- pristine (110) facet of W, ordered monolayer of the amine C18H39N (R-NH2 → RNH2*, R = octadecyl), 3.54 molecules per nm², 1 per cell: rev-vdW-DF2 tail gauche bond count 0 per cell, ⟨N_bonds⟩ (molecule–surface) 1 per molecule, molecule–substrate bond length d(N–W) 2.31 Å
- amorphous indium gallium oxide with an atomic In:Ga ratio of 2:1, In atom (neighbours O at 2.06, 2.07, 2.15, 2.21 and 2.38 Å; nearest metal In at 3.19 Å; 2.61 Å from the defect) at an O vacancy (charge +2; the missing O was bonded to 3 In and 1 Ga; nearest metals Ga at 2.1 Å, In at 2.2 Å, In at 2.6 Å, In at 2.6 Å and Ga at 3.3 Å): DFT (r2SCAN) (remark: such values missed their lab check, which had only other elements; a learned potential made the glass) QCC C_Q for In-115 368 MHz, electric field gradient asymmetry parameter 0.31
- single gas-phase pair of neutral Ge and Pd atoms, lowest electronic state found: scalar-relativistic r²SCAN energy of the next electron configuration found above the lowest at 0.5 Å separation 0.78 eV, energy of the next electron configuration found above the lowest at 0.6 Å separation 0.95 eV, energy of the next electron configuration found above the lowest at 0.7 Å separation 0.95 eV, energy of the next electron configuration found above the lowest at 0.8 Å separation 0.95 eV, energy of the next electron configuration found above the lowest at 0.9 Å separation 0.70 eV, energy of the next electron configuration found above the lowest at 1 Å separation 0.74 eV
- formation of [Ti(C₄H₅O₄)(OH)₃(H₂O)] from [Ti(OH)₄(H₂O)₂] and C₄H₆O₄ in aqueous solution with release of 2 H₂O, ligand, in any protonation state: succinate: PBE0-D3(BJ)/SMD//B3LYP-D4 with 12 explicit outer waters (remark: not checked against measurements, and ωB97M-V/SMD's mean absolute error on binding constants is 1.8 log units) logarithm of the equilibrium constant (log_10 K) at 25 °C 6.5
- aqueous conversion of [Cr(OH)4(H2O)2]⁻ (octahedral, quartet) to [Cr(OH)4(H2O)]⁻ (square pyramidal, quartet), balanced by liquid water: r²SCAN-D4/SMD//B3LYP-D4 with no outer waters (remark: not checked against measurements) ΔG° at 25 °C 21.2 kJ/mol
- gaseous IrBr(CO)2⁺, doublet, cation of: bromodicarbonyliridium: ωB97X-D3(BJ) R_Ir–Br 2.303 Å, minimum center–ligand bond length r(Ir–C) 1.844 Å, longest centre–ligand distance r_max(Ir–C) 1.958 Å, smallest ∠(Br–Ir–C) 102 degrees, ∠(Br–Ir–C)_max 154 degrees, angle C-Ir-C 90 degrees
- amorphous In-Ga-Zn oxide (In:Ga:Zn = 3:1:1), O atom (bonded to 2 In and 2 Ga at 2.01 to 2.19 Å), defect-free, quenched sample 1: DFT (r2SCAN) (remark: such values missed their lab check; a learned potential made the glass) ¹⁷O quadrupolar coupling constant C_Q -0.78 MHz, electric field gradient asymmetry parameter 0.46
- bare Mo(110) versus amorphous SiO2 with 4.1 OH per nm², initial uptake of MoCl5 after the inhibitor butanal (100 Pa; a full layer wherever it stays), precursor at 10 Pa: transition-state theory on r²SCAN+rVV10 (no better than guessing on published processes) (remark: this method missed its lab check on sticking probabilities; first steps on ideal surfaces, not a film's selectivity; one patch of a glass that a learned potential made; the slab has a lower form; this approach missed its lab check on selectivity; uptake on Mo(110) is rough; uptake on SiO2 may be too low) log10 uptake rate on Mo(110) minus log10 uptake rate on SiO₂ at 250 °C 0.4
- the gas-phase abstraction Cu(dmap)2 + H → Cu(CH3N(CH2)CH2CH(CH3)O)(dmap) + H2, dmap: 1-dimethylamino-2-propoxide: PW6B95-D3(BJ)//ωB97X-D3(BJ) (remark: the same calculation in ωB97M-V missed its lab check on transition metals' reaction enthalpies) ΔH_rxn at 298 K -115.5 kJ/mol
- MeOH adsorbed on hydroxylated wurtzite ZnO(10-10), with 3.0 terminal OH, 3.0 bridging OH and 3.0 H2O per nm², coverage 0.75 per nm², intact: r²SCAN+rVV10 in VASP (remark: not checked against measurements) E_slab+ads − E_slab − E_ads,free -0.73 eV
- a-InGaZnO (In:Ga:Zn = 5:1:3), O atom (bonded to 3 In and 1 Zn; 2.97 Å from the defect) at interstitial H (charge +1; as a hydroxyl; nearest metals Zn at 2.4 Å, In at 2.6 Å, Ga at 2.6 Å, In at 2.8 Å and In at 3.1 Å): LAK on r²SCAN geometries (remark: such values missed their lab check; a learned potential made the glass) ¹⁷O quadrupolar coupling constant C_Q 2.12 MHz
- Si0.5Ge0.5(100)-(2×1), with one H on each dimer atom, surface Ge atom (bonded to H and 2 Ge, and to Si of the adsorbate; 0.1 Å above the adsorbate-free surface's top heavy atom) beside reacted SiF2 (inserted into a surface Ge-Si bond), coverage 0.82 per nm²: r²SCAN+rVV10 (remark: one random arrangement of the alloy; other products may be lower) d(Ge–H) 1.54 Å, Ge-Ge bond length (min) 2.43 Å, maximum Ge–Ge bond length 2.44 Å, r(Ge_surf–Si_ads) 2.37 Å
- amorphous-phase ZrO₂, reaction Zr-O + H2O → Zr-OH + H-O of one molecule with one Zr-O bond, at one 2.01 Å bond picked for a low transition state, with the attacked Zr bonded to 7 O, and the leaving O to 2 Zr at an angle of 150° to the bond: PBE0-D3(BJ) on r²SCAN+rVV10 geometries (remark: the same calculation in r2SCAN+rVV10 missed its lab check on reaction energies; a learned potential made the glass; other bonds change too; the search is unsure in glasses with a metal; the molecule falls apart with next to no barrier; the attacked bond doesn't fully break) ΔE_r with respect to the isolated gas molecule and the empty glass host (exothermic if < 0) -0.56 eV
- corundum (Al₂O₃), pair made of a H interstitial defect and substitutional C on the O site, charge +1, C1 symmetry, local vibrational mode: the 2nd highest of 3, a bend or wag of H across its bond to C: HSE06 at r²SCAN's lattice harmonic vibrational frequency 1263 cm-1
- 4-layer stack of InSe in AbbA CaaC AbbA BccB stacking, sites lettered from the bottom, anions in capitals: HSE06-D3(BJ) on r²SCAN+rVV10 geometries (remark: not checked against measurements) Δφ (electrostatic potential in vacuum, above minus below) 0.6 mV, out-of-plane dipole moment per unit area P_2D (positive upward) 0.005 pC/m
- Cu (Fm3̄m, #225), single Cu vacancy at an extrinsic stacking fault lying in the (111) plane: PBEsol on r²SCAN geometries (remark: not checked against measurements) segregation energy at the site closest to the fault plane (negative = bound) 0.002 eV